At the r2SCAN level, La on Al's site next to Mg on Al's site in α-Al2O3 [R-3c] (in its lowest form at each charge) (remark: the supercell may bias an open shell's anisotropy; not checked against measurements) shows a slope of the formation energy with tensile biaxial strain in the (001) plane (charge 0) of -669 meV/%, a slope of the formation energy with tensile strain under uniaxial stress along [100] (charge 0, minimum over orientations) of -269 meV/% and a slope of the formation energy with tensile strain under uniaxial stress along [100] (charge 0, maximum over orientations) of -210 meV/%. At the RPBE//rev-vdW-DF2 level, the reaction HfCpCl* → Hf(Cp)* + Cl* on Si-terminated HfSi(210) (axes b < c < a) (remark: this method puts whole depositions too far uphill) shows a reaction energy (each species adsorbed separately) of 0.80 eV. At the r2SCAN level, the magnesium–silicon complex (Mg_{Si}–Si_{C}) in 4H-carborundum [#186] (4H polytype, charge -1, C3v symmetry, local vibrational mode: the 2nd highest of 4, mostly of atoms other than the defect's Mg, 2-fold degenerate, in a phonon gap) (remark: its lab check passed, but had no case like this) shows a harmonic wavenumber of 701 cm-1, a harmonic wavenumber (from the fewer displacements used to compare functionals) of 704 cm-1 and a harmonic wavenumber (²⁶Mg in place of ²⁴Mg at the defect's Mg) of 700 cm-1. According to a mean-field microkinetic model on rev-vdW-DF2 (worse than guessing on published processes), Ni2Al3 thermal ALD with alternating Ni(CO)4 and AlH(CH3)2 pulses, Ni(CO)4 first, on Al-terminated Ni2Al3(10-11) (doses: 10 Pa for 2 s then 100 Pa for 10 s, with 5 s purges) (remark: this model missed its lab check; growth from the precursor alone may be false; the model has no sink for the precursor's carbon, so any that stays limits growth; unlimited, CVD-like growth from an endless supply of gas, off the film's composition, with solid C favoured; the co-reactant alone keeps depositing its own metal; not yet steady) has a net Al growth per cycle (100 °C) of 770 atoms/nm² and a net Ni growth per cycle (100 °C) of 5.2 atoms/nm². At the harmonic transition-state theory on r²SCAN+rVV10//rev-vdW-DF2 level, CpRu(CO)2Et* → CpRu(CO)2(CHCH3)* + H* on Ru(0001) with 3.1 C2H5 per nm² preadsorbed (slab area 1.59 × 10⁻¹⁴ cm² per cell) (remark: the same calculation in rev-vdW-DF2 missed its lab check on clean surfaces' barriers; the barrier may be too high, as the path starts above the reactants' lowest state; any barrier to entering the layer is left out; may be too fast, as any rise to the separated fragments isn't counted) shows a log10 of the reaction probability per collision from the gas (300 °C, if the layer doesn't block it) of 0.0. At the r²SCAN-D4/SMD//B3LYP-D4 with no outer waters level, the aqueous conversion of [TiO(C3H3O4)(H2O)3]⁺ (distorted octahedral, singlet, ligand bound by 2 carboxyl O, protonated at carboxyl O) to [Ti(C3H2O4)(OH)(H2O)3]⁺ (octahedral, singlet, ligand bound by 2 carboxyl O) (balanced by liquid water; ligand, in any protonation state: malonate) (remark: not checked against measurements) shows a standard Gibbs energy change at 25 °C of -6.4 kJ/mol. According to RPBE ΔSCF on r²SCAN+rVV10 geometries, a C atom (in C8H10O2Ru; bonded to 3 H and C; one of 2 alike) of the adsorbed product of the step Ru(dmbd)(CO)3 → Ru(dmbd)(CO)2* + CO* (dmbd = 2,3-dimethylbutadiene) on Pt(111), with a quarter layer of O in fcc hollows (2×2) (coverage 0.94 per nm²) (remark: not checked against measurements; the program warned about the relaxation's electronic state; the product may have lower forms) has a core-level C 1s binding-energy shift (relative to C bonded to 3 H and C in gaseous Ru(dmbd)(CO)3, after adding the adsorbate-free surface's work function) of -0.75 eV. At the r²SCAN+rVV10 with HSE06 band edges level, a titanium interstitial defect in 2H-molybdenum(IV) telluride (under the most favourable growth conditions for the dopant, Δμ_Ti = -1.79 eV relative to the elemental phase) (remark: a lower state may be missing; not checked against measurements) shows a formation energy with Fermi level at valence band top (charge +4) of 2.19 eV, a formation energy with Fermi level at valence band top (charge +3) of 1.88 eV, a formation energy with Fermi level at valence band top (charge +2) of 1.78 eV, a formation energy with Fermi level at valence band top (charge +1) of 2.55 eV, a formation energy with Fermi level at valence band top (charge 0) of 2.43 eV and a formation energy with Fermi level at valence band top (charge -1) of 3.41 eV.